We ran DFT (PBEsol) on orthorhombic Ta2NbSi (Ama2, orthorhombic) (remark: doubtful: the cell and its end members may not have kept one structure) and found that its ΔE_mix vs. Pm-3n Nb3Si and Pm-3n Ta3Si is 1.108 meV per atom.